DFT results

Au3CsTe2 (P-3m1) / rMS-RPBEl / computed lowest direct bandgap 2.982 eV
GeSnO4 (Cc) / r2SCAN+D3(BJ) / volume 18.1 Å3/atom
Cu2Ca2SiGe (P-6m2) / HISS (remark: doubtful: it relaxed to a cell whose proportions differ from the given one's by over 8%) / lowest Γ-point phonon frequency excluding acoustic modes (imaginary reported as negative) 78.91 1/cm
GaInTe2 (P3m1) / HSEsol / computed lowest direct bandgap 0.820 eV